{"compound": "TaPtAl2", "space_group": "Pmc21", "system": "(010) surface, 17.0 Å film", "method": "DFT-r2SCAN", "remark": "doubtful: it includes the strain energy of another functional's geometry", "surface energy [J/m²]": 2.39}
{"compound": "rutile ruthenia", "system": "(001) facet, 7.7 Å film", "method": "DFT-PBEsol", "surface energy [J/m²]": 2.03}
{"compound": "hexagonal vanadium diboride", "system": "(11-20) facet, 9.0 Å film", "method": "DFT-PBEsol", "remark": "doubtful: it includes the strain energy of another functional's geometry", "surface energy [J/m²]": 3.51}
{"compound": "In", "space_group": "I4/mmm", "system": "(101) surface, 10.8 Å film", "method": "DFT-PBE", "surface energy [J/m²]": 0.32, "measured": "In (I4/mmm): mean surface energy 0.63 J/m² (generally measured just below the melting point)"}
{"compound": "Ti2NbN3", "space_group": "I4/mmm", "system": "(001) surface, 6.4 Å film", "method": "rVV10", "remark": "doubtful: it includes the strain energy of another functional's geometry", "surface energy [J/m²]": 1.64}
{"compound": "cubic aluminium nitride", "space_group": "F-43m", "system": "(110) facet, 14.0 Å film", "method": "r2SCAN+D3(BJ)", "remark": "doubtful: it includes the strain energy of another functional's geometry", "surface energy [J/m²]": 2.70}
{"compound": "Ni₃In₂Sb₂", "space_group": "C2/m", "system": "(001) facet, 15.4 Å film", "method": "PET-OMat-S (machine-learned potential)", "surface energy [J/m²]": 0.88}
{"compound": "MgCoO₂", "space_group": "Pmn2₁", "system": "(100) facet, 6.6 Å film", "method": "rigid-ion Morse (force field)", "remark": "not the ground state", "surface energy [J/m²]": 1.24}
{"compound": "YIn₂GaN₄", "space_group": "Cm", "system": "(010) facet, 3.6 Å film", "method": "r2SCAN+D3(BJ)", "surface energy [J/m²]": 1.30}
{"compound": "Hf₂CN", "space_group": "Pmmn", "system": "(010) facet, 6.8 Å film", "method": "DFT (LDA)", "remark": "doubtful: it includes the strain energy of another functional's geometry", "surface energy [J/m²]": 2.11}
{"compound": "PtPdSi₂", "space_group": "Pmn2₁", "system": "(100) facet, 3.5 Å film", "method": "PET-OMAD-S (machine-learned potential)", "surface energy [J/m²]": 1.43}
{"compound": "ZrTiC₂", "space_group": "R-3m", "system": "(11-20) facet, 9.6 Å film", "method": "DFT (LDA)", "remark": "doubtful: it includes the strain energy of another functional's geometry", "surface energy [J/m²]": 3.84}
{"compound": "hafnium(III) nitride", "space_group": "P6₃/mmc", "system": "(10-10) facet, 8.1 Å film", "method": "DFT-PBEsol", "surface energy [J/m²]": 2.40}
{"compound": "Ca2CuO2Cl2", "space_group": "I4/mmm", "system": "(100) surface, 7.7 Å film", "method": "DFT-r2SCAN", "remark": "doubtful: it includes the strain energy of another functional's geometry", "surface energy [J/m²]": 0.82}
{"compound": "GeSiO₄", "space_group": "Pmn2₁", "system": "(100) facet, 8.4 Å film", "method": "PBE+D3(BJ)", "remark": "doubtful: it includes the strain energy of another functional's geometry", "surface energy [J/m²]": 2.31}
{"compound": "TiMo", "space_group": "Cmme", "system": "(010) facet, 6.8 Å film", "method": "EAM (force field)", "surface energy [J/m²]": 1.75}
{"compound": "rock-salt cadmium monoxide", "system": "(001) facet, 9.4 Å film", "method": "SevenNet-l3i5 (machine-learned potential)", "surface energy [J/m²]": 0.53, "measured": "CdO (Fm-3m): mean surface energy 0.5 J/m² (rough surface enthalpy from heat of dissolution of powder, heat of solution calorimetry)"}
{"compound": "InPb₄Te₅", "space_group": "I4/mmm", "system": "(110) facet, 9.6 Å film", "method": "DFT-r2SCAN", "remark": "doubtful: it includes the strain energy of another functional's geometry", "surface energy [J/m²]": 0.24}
{"compound": "C40 CrSi2", "space_group": "P6222", "system": "(0001) surface, 4.2 Å film", "method": "DFT-PBE", "remark": "doubtful", "surface energy [J/m²]": 1.92}
{"compound": "CdHgZn₂S₄", "space_group": "Cm", "system": "(010) facet, 7.9 Å film", "method": "PET-MAD-S 1.6 (machine-learned potential)", "surface energy [J/m²]": 0.32}
{"compound": "AuSn2", "space_group": "Pbca", "system": "(100) surface, 6.9 Å film", "method": "DFT-r2SCAN", "surface energy [J/m²]": 0.63}
{"compound": "ditantalum pentoxide", "space_group": "Pmmn", "system": "(010) facet, 19.5 Å film", "method": "SevenNet-0 (machine-learned potential)", "surface energy [J/m²]": 0.61}
{"compound": "ε-Ag₃Sn", "system": "(100) facet, 9.8 Å film", "method": "DFT-PBE", "surface energy [J/m²]": 0.55}
{"compound": "BeTa2", "space_group": "I4/mcm", "system": "(101) surface, 5.7 Å film", "method": "DFT-PBEsol", "surface energy [J/m²]": 3.12}